{"formula": "an O vacancy with added NH near the interface of amorphous Al2O3 on amorphous SiO2", "case": "1.2 Å into the amorphous Al2O3 from interface 1", "xc": "TASK", "remark": "one site in one model; one charge is only metastable; the glass itself may hold the carrier; the passivant doesn't stay bonded at the defect; the defect moves or rebonds away from this site; an unsure charge correction; the same calculation in HSE06 missed its lab check", "transition level above valence band of amorphous Al2O3 (+6/+4) [eV]": -0.61}